{"formula": "amorphous In-Zn-O with In:Zn = 5:1", "case": "12 Zn atoms, defect-free, melt-quenched sample 5", "xc": "r²SCAN with semicore states", "remark": "such values missed their lab check; a learned potential made the glass", "mean size of the quadrupole coupling C_Q of ⁶⁷Zn (over all) [MHz]": 20.1, "mean size of the quadrupole coupling C_Q of ⁶⁷Zn (over the 9 bonded to 4 O) [MHz]": 21.6, "mean size of the quadrupole coupling C_Q of ⁶⁷Zn (over the 3 bonded to 5 O) [MHz]": 15.5}
{"formula": "In-Ga-Zn oxide (amorphous, 1:3:2 metal atomic ratio)", "case": "24 Zn atoms, defect-free, melt-quenched sample 6", "xc": "r²SCAN with semicore states", "remark": "such values missed their lab check; a learned potential made the glass", "mean size of the quadrupole coupling C_Q of ⁶⁷Zn (over all) [MHz]": 22.9, "mean size of the quadrupole coupling C_Q of ⁶⁷Zn (over the 15 bonded to 4 O) [MHz]": 24.4, "mean size of the quadrupole coupling C_Q of ⁶⁷Zn (over the 9 bonded to 5 O) [MHz]": 20.4}
{"formula": "In-Ga-Zn oxide (amorphous, 3:2:1 metal atomic ratio)", "case": "12 Zn atoms, defect-free, melt-quenched sample 4", "xc": "LAK on r²SCAN geometries", "remark": "such values missed their lab check; a learned potential made the glass", "mean size of the quadrupole coupling C_Q of ⁶⁷Zn (over all) [MHz]": 20.8, "mean size of the quadrupole coupling C_Q of ⁶⁷Zn (over the 7 bonded to 4 O) [MHz]": 25.0, "mean size of the quadrupole coupling C_Q of ⁶⁷Zn (over the 5 bonded to 5 O) [MHz]": 15.0}
{"formula": "amorphous Ga-Zn-O with Ga:Zn = 5:1", "case": "12 Zn atoms, defect-free, melt-quenched sample 3", "xc": "r²SCAN with semicore states", "remark": "such values missed their lab check; a learned potential made the glass", "mean size of the quadrupole coupling C_Q of ⁶⁷Zn (over all) [MHz]": 20.5, "mean size of the quadrupole coupling C_Q of ⁶⁷Zn (over the 7 bonded to 4 O) [MHz]": 20.3, "mean size of the quadrupole coupling C_Q of ⁶⁷Zn (over the 4 bonded to 5 O) [MHz]": 20.4}